DFT results

DFT (PBEsol) predicts that PbFe2SnO6 (space group R3) has a net magnetization of 0.0 Bohr magnetons per atom.

r2SCAN meta-GGA predicts that La2In2N3F3 (space group Pm) has a V/N of 16 Å3/atom.

PBE+U predicts that Li<sub>7</sub>Fe<sub>4</sub>VO<sub>12</sub> (space group C2, monoclinic) has a highest spin magnetic moment among all atomic sites of 4.250 μB.

DFT (PBEsol) gives a two-dimensional structure of InBr<sub>3</sub> (remark: without LO-TO splitting) an ω<sub>max</sub>(Γ) of 222 cm⁻¹.

DFT (PBEsol) gives FeCoNi (space group I4mm) (+2% biaxial strain in the (100) plane) a theoretical bandgap of 0.0 eV.

DFT (PBEsol) predicts that CuPt-ordered Ga<sub>2</sub>AsSb has a V/N of 26 Å3/atom.

DFT (PBE) predicts that Y<sub>4</sub>S<sub>5</sub>O (space group Cm, monoclinic) has an average distance from the Y site to the atoms in its nearest-neighbour shell of 2.687 angstrom.

r2SCAN+rVV10 gives RuBr3 (space group P63/mcm) (+1.2% biaxial strain in the (0001) plane) an average DOS within approximately ±0.2 eV of the Fermi level of 0.707 states/eV per atom.

PET-OMAD-S (machine-learned potential) gives Cd<sub>2</sub>SSe (space group P3m1, trigonal) (-1.5% uniaxial strain along [0001]) a ΔE vs. the undeformed cell of 1.185 meV atom⁻¹ and an axial stress under uniaxial loading (tensile positive) of -0.924 GPa.

RPBE gives Pt<sub>2</sub>NiCuAl<sub>5</sub> (space group P3m1, trigonal) (at 1.5 GPa) an average DOS within approximately ±0.2 eV of the Fermi level of 0.531 states/eV per atom.

DFT (PBE) predicts that Au4PbSnP4 (space group Amm2) (-2.25% biaxial strain in the (001) plane) has a V/N of 21 Å3/atom.

PET-OMAD-S (machine-learned potential) predicts that CdZn<sub>4</sub>Se<sub>5</sub> (space group I-4m2, tetragonal) (-3% biaxial strain in the (100) plane) has a V/N of 23 Å3/atom.

PET-MAD-S 1.6 (machine-learned potential) predicts that cubic SrSnO<sub>3</sub> (space group Pm-3m, cubic) has a bulk modulus K of 160 GPa.

DFT (PBEsol) predicts that Cd<sub>2</sub>PI (space group P3m1, trigonal) (+3% uniaxial strain along [11-20], other dimensions held) has a mean nearest-neighbour distance of 2.605 angstrom, a minimum first-shell distance around I of 2.979 angstrom and a longest center-to-vertex distance in the I coordination polyhedron of 2.997 angstrom.

DFT (PBEsol) predicts that Na3Cu5O4 (space group Cm) (-0.8% biaxial strain in the (001) plane) has a V/N of 14 Å3/atom.

DFT-LDA gives Sb<sub>8</sub>Se<sub>3</sub>Te (space group P3m1, trigonal) a theoretical bandgap of 0.0 eV.

DFT (PBEsol) gives Sn2GeSi (space group P-4m2) a cell length a of 4.285 angstrom, a lattice constant c of 6.042 angstrom, a theoretical density of 5.062 g/cm^3, a mean nearest-neighbour distance of 2.614 angstrom, a minimum first-shell distance around Sn of 2.606 angstrom and a longest center-to-vertex distance in the Sn coordination polyhedron of 2.637 angstrom.

DFT (PBEsol) gives TaNbN2 (space group Pmma) a θ<sub>D</sub>^el of 649.3 K.

HSE06 hybrid DFT predicts that SnSi3 (space group P3m1) (+2.4% uniaxial strain along [1-100]) has a theoretical bandgap of 0.4 eV.

HSE06@PBE predicts that a two-dimensional structure of CdHgBr<sub>4</sub> has a CBM depth below vacuum of 4.6 eV.

DFT-LDA predicts that W<sub>3</sub>MoSe<sub>8</sub> (space group Imm2, orthorhombic) (remark: doubtful) has a m<sub>e</sub>* of 0.49 mₑ.

DFT (PBE) gives GeSi2 (space group P-3m1) (+1.2% biaxial strain in the (0001) plane) a theoretical minimum vertical band gap of 0.986 eV.

HSE06@PBE gives In<sub>3</sub>GaSe<sub>2</sub>S<sub>2</sub> (space group P3m1, trigonal) (-2% biaxial strain in the (0001) plane) a theoretical minimum vertical band gap of 1.645 eV.

DFT (PBEsol) gives AuCoSn<sub>2</sub> (space group Pmma, orthorhombic) a theoretical density of 10.66 g/cm^3, a mean nearest-neighbour distance of 2.570 angstrom, a cell length a of 5.352 angstrom, a b-axis length of 3.974 angstrom, a lattice constant c of 7.223 angstrom and an average distance from the Co site to its 8 nearest neighbors of 2.587 angstrom.